We ran optB88-vdW//rev-vdW-DF2 on AlHCl₂* dissociation to AlCl₂* + H* at the (0001) surface of ruthenium (remark: the same calculation in rev-vdW-DF2 missed its lab check) and found that its activation energy (Ea) relative to the adsorbed reactant state is 0.09 eV and its apparent activation energy relative to the gas-phase reactant is -2.76 eV.